Simulation summary

| Formula | Symmetry | System | Method | Remark | Result | experimental value |
|---|---|---|---|---|---|---|
| SnCuO₂ | #99 | atomically thin sheet, 3 ML | LDA | doubtful | energy of cleavage 0.46 J/m^2 | - |
| CdZnO2 | P3m1 | (11-20) surface, 13.5 Å film | r²SCAN | - | ionization potential 5.69 eV | - |
| Al₂In₃ScY₂N₈ | #6 | - | PBEsol | doubtful | electron effective mass 0.26 m0 | - |
| AlGaP₂ | #160 | neutral P vacancy (next to 3 Al and 1 Ga), 28-atom supercell, referenced to the pure elements | SevenNet-l3i5 (machine-learned potential) | - | formation energy E_f 3.72 eV | - |
| GaInAg₂Se₄(1 0 0) surface | #82 | film thickness 9.0 Å | r²SCAN | - | γ_surf 0.62 J/m^2 | - |
| SnSiO₄(0 1 0) surface | #65 | film thickness 6.4 Å | r²SCAN | - | γ_surf 1.22 J/m^2 | - |
| Tl₃SbS₃ | #160 | neutral Tl vacancy, 28-atom supercell, referenced to the pure elements | PET-MAD-S 1.6 (machine-learned potential) | - | formation energy E_f 1.32 eV | - |
| Pd₂LaSi₂ | #139 | - | PET-MAD-S 1.6 (machine-learned potential) | - | volume 18.2 Å3/atom | - |
| MnTe | #194 | - | PBEsol | not the ground state | a-axis length 4.143 Å; lattice constant c 5.706 Å | a = 4.13, c = 6.73 Å (NiAs type) |
| Ga2TeSe | R3m | - | PBE+D3(BJ) | - | a-axis length 3.936 Å; lattice constant c 24.16 Å; density ρ 5.317 g/cm3; mean distance to the closest neighbouring atom 2.512 Å; mean layer spacing 8.053 Å | - |
| SnIn₅(0 1 0) surface | #12 | film thickness 3.4 Å | PBEsol | - | electronic DOS in a window of about ±0.2 eV centered on the Fermi energy 0.585 states/eV per atom | - |
| PtNiGe2 | Pmn21 | - | PBEsol | - | electronic DOS in a window of about ±0.4 eV centered on the Fermi energy 0.319 states/eV per atom | - |
| IrTaSi₂(1 0 0) surface | #31 | film thickness 4.1 Å | PBE | - | γ_surf 1.33 J/m^2 | - |
| AlMn₂As | #4 | - | PBE | - | largest on-site spin moment 2.146 μ_B | - |
| AlInScN₃(112̄0) surface | #156 | film thickness 4.7 Å | PET-MAD-S 1.6 (machine-learned potential) | - | γ_surf 2.62 J/m^2 | - |
| Sn₂GeSi₉ | #157 | - | MACE-MPA-0 (machine-learned potential) | - | longitudinal wave velocity of the polycrystalline aggregate 6.128 km s⁻¹; polycrystalline shear wave velocity 3.361 km s⁻¹; elastic-constant Debye temperature TD 392.6 K | - |